[r²SCAN+rVV10] AmS2Cl2 [#12]: elastic constant C46 = -0.5 GPa
[r²SCAN+rVV10] C7H5F2NO [#4]: elastic constant C11 = 30.4 GPa, elastic constant C12 = 9.6 GPa, elastic constant C13 = 9.4 GPa, elastic constant C22 = 30.7 GPa, elastic constant C23 = 9.8 GPa, elastic constant C33 = 16.9 GPa
[r²SCAN+U] AgNiPd2O6 [#12]: elastic constant C11 = 216 GPa, elastic constant C12 = 67.6 GPa, elastic constant C13 = 35.5 GPa, elastic constant C22 = 245 GPa, elastic constant C23 = 42.5 GPa, elastic constant C33 = 81.6 GPa
[r²SCAN] AlSbO4 [#65]: elastic constant C11 = 603 GPa, elastic constant C12 = 22.2 GPa, elastic constant C13 = 101 GPa, elastic constant C22 = 366 GPa, elastic constant C23 = 179 GPa, elastic constant C33 = 505 GPa
[r²SCAN] BaPtSnSi2 [I4mm]: elastic constant C11 = 143 GPa, elastic constant C12 = 62.0 GPa, elastic constant C13 = 54.5 GPa, elastic constant C33 = 136 GPa, elastic constant C44 = 50.7 GPa, elastic constant C66 = 43.7 GPa
[r²SCAN] Cs3AuGe4 [Pmmn]: elastic constant C11 = 30.3 GPa, elastic constant C12 = 9.3 GPa, elastic constant C13 = 9.4 GPa, elastic constant C22 = 24.6 GPa, elastic constant C23 = 8.3 GPa, elastic constant C33 = 70.4 GPa
[r²SCAN] Ag5Au [#189]: elastic constant C11 = 156 GPa, elastic constant C12 = 100 GPa, elastic constant C13 = 77.6 GPa, elastic constant C33 = 172 GPa, elastic constant C44 = 24.8 GPa
[r²SCAN] YbCoGe2 [Cmcm]: elastic constant C11 = 144 GPa, elastic constant C12 = 66.9 GPa, elastic constant C13 = 57.2 GPa, elastic constant C22 = 171 GPa, elastic constant C23 = 100 GPa, elastic constant C33 = 153 GPa
[r²SCAN+rVV10] C2H6BiN9OS [#2]: elastic constant C45 = -1.4 GPa, elastic constant C46 = -0.6 GPa, elastic constant C56 = 0.5 GPa
[r²SCAN] Na5MoO4N [#63]: elastic constant C44 = 33.7 GPa, elastic constant C55 = 25.9 GPa, elastic constant C66 = 45.8 GPa
[r²SCAN+rVV10] Y6Bi2AsTe3 [#12]: elastic constant C46 = -10.3 GPa
[r²SCAN] Sc2PtSi [#38]: elastic constant C11 = 181 GPa, elastic constant C12 = 111 GPa, elastic constant C13 = 91.6 GPa, elastic constant C22 = 122 GPa, elastic constant C23 = 77.7 GPa, elastic constant C33 = 215 GPa